Calculated properties

gaseous Hf(MeCp)I3 was studied in PBE0-D3(BJ), where its shortest centre–ligand Hf–C bond length equals 2.453 angstrom, its max. Hf-C bond length (central atom to ligand) equals 2.478 angstrom, its interatomic distance between the central hafnium atom and the iodine atom of the ligand equals 2.713 angstrom, its q_IAO of the central Hf equals 0.93 e and its net Bader charge on the Hf center equals 2.09 e.
Within ωB97X-D3(BJ), gaseous HfCp(NMe2)⁺ (doublet, rearranged, cation of: (cyclopentadienyl)(dimethylamido)hafnium) is found to have a shortest Hf–C interatomic distance of 2.431 angstrom and a Hf–N distance of 1.954 angstrom.
gaseous HfPh(OMe)3⁺ (doublet, rearranged, cation of: trimethoxo(phenyl)hafnium) was studied in ωB97X-D3(BJ), where its shortest Hf–C interatomic distance equals 2.749 angstrom and its shortest Hf–O interatomic distance equals 1.894 angstrom.
gaseous HfCp2Me2⁺ (doublet, cation of: bis(cyclopentadienyl)dimethylhafnium) was studied in ωB97X-D3(BJ), where its shortest Hf–C bond length (central atom to ligand) equals 2.232 angstrom, its longest Hf–C distance from the central atom to a ligand equals 2.579 angstrom, its C–Hf–C interatomic angle equals 89 °, its ∠(C–Hf–Cp)_min equals 102 °, its maximum C–Hf–Cp angle equals 108 ° and its Cp–Hf–Cp bond angle equals 134 °.
gaseous Hf(EtCp)(NMe2)3 (name: tris(dimethylamido)(ethylcyclopentadienyl)hafnium) was studied in ωB97X-D3(BJ), where its shortest Hf–C bond length (central atom to ligand) equals 2.503 angstrom, its longest Hf–C distance from the central atom to a ligand equals 2.580 angstrom, its shortest Hf–N bond length (central atom to ligand) equals 2.054 angstrom, its longest Hf–N distance from the central atom to a ligand equals 2.059 angstrom, its smallest EtCp-Hf-N angle equals 113 degrees and its largest EtCp-Hf-N angle equals 117 degrees.
gaseous HfCp(NH2)⁺ (doublet, cation of: amido(cyclopentadienyl)hafnium) was studied in ωB97X-D3(BJ), where its shortest Hf–C bond length (central atom to ligand) equals 2.372 angstrom, its longest Hf–C distance from the central atom to a ligand equals 2.510 angstrom, its Hf–N distance equals 1.992 angstrom and its angle subtended at Hf by the cyclopentadienyl ring centre and the N atom equals 132 °.